First-principles data

* the reaction SiCH3* + H* → CH4* + Si* on Si-terminated NiSi2(111): optB88-vdW//rev-vdW-DF2 (remark: not checked against measurements) energy change of the surface reaction, each species adsorbed on its own -0.10 eV
* the gas-phase addition VOCl3 + H2 → VH(OH)Cl3: ωB97X-D3(BJ) Δ‡S at 298 K and 1 bar (singlet PES, referenced to separated reactants) -114.6 J/(mol K), vibrational zero-point component of Δ‡H on the singlet PES referenced to the separated reactants 11.2 kJ mol⁻¹
* thermal ALD of Rh on Rh(111) using RhF6 and HCHO, doses: 10 Pa for 2 s then 100 Pa for 10 s, with 5 s purges: a mean-field microkinetic model on optB88-vdW//rev-vdW-DF2 (worse than guessing on published processes) (remark: this model missed its lab check; saturation is unsure, as dense layers rebuild the surface; no growth of Rh, with solid RhF3 favoured; that may be false, as this functional puts deposition too far uphill; a gap in growth may be false, as a full layer can jam in the model) net growth per cycle of rhodium at a deposition temperature of 200 °C 0.00 atoms/nm², net growth per cycle of rhodium at a deposition temperature of 300 °C 0.00 atoms/nm²
* In-Ga-Zn oxide (amorphous, 1:3:6 metal atomic ratio), O atom (bonded to 1 Ga and 3 Zn; to 1 Ga and 2 Zn without the defect; 2.94 Å from the defect) at interstitial H (charge -1; as a hydroxyl; nearest metals Zn at 2.4 Å, Zn at 2.4 Å, Zn at 2.6 Å, Ga at 2.7 Å and Ga at 2.8 Å): r2SCAN (remark: not checked against measurements; a learned potential made the glass; metals trap two of the electrons, and in HSE06 such forms are almost never as stable as charge +1; includes a lasting rearrangement of the glass; without the cell's charged background, about 0.2 eV higher per unit of positive charge; with the core hole its sign may differ) ΔEB(O 1s, initial state) with respect to the pristine-film O average -0.47 eV, initial-state contribution to the O 1s binding energy shift, referenced to the same atom with no defect present -0.25 eV
* O(2×1)/Mo(110) with threefold-hollow adsorption at θ_O = 0.5, surface Mo atom (bonded to O and 10 Mo, and to C of the adsorbate; 1.1 Å below the adsorbate-free surface's top heavy atom; one of 2 alike) beside reacted HfCp2Me2 (split into C11H13Hf (on O) and CH3 (on Mo)), areal coverage of 0.89 per square nanometer: r2SCAN+rVV10 (remark: other products may be lower) r(Mo-O) 2.08 angstrom, shortest Mo–Mo bond 2.63 angstrom, largest bond length d(Mo–Mo) 3.21 angstrom, Mo–C bond length to the adsorbate 2.30 angstrom
* (Al_Ga + F) near the a-SiO2/a-InGaZnO4 interface (model 2), at a depth of 6.4 Å in amorphous InGaZnO4 from interface 1: HISS (remark: one site in one model; the glass itself may hold the carrier; includes a wider rearrangement of the stack; an unsure charge correction; its depth differs with its charge; the same calculation in HSE06 missed its lab check) Et − Ev (+3/+2), a-InGaZnO4 0.64 eV
* c-diindium trioxide, oxygen divacancy (V_O–V_O), N↑ − N↓ equivalent to 1 μB at q = +3 and 0 μB at q = +2, higher-lying local minimum at q = +3: HSE06 (remark: one charge is never the lowest (negative U); the pair isn't bound at some charges) configuration coordinate displacement ΔQ for the +3/+2 transition 3.06 amu^½ Å, maximum displacement of any atom between the q = +3 and q = +2 geometries 0.24 angstrom
* Al3YN4 in Cm, Y-site Co (Co_Y), alloy with ordered site occupancies: HSE06 (remark: this method missed its lab check on levels) emission linewidth at 300 K for hole capture by the -1 charge state 0.56 eV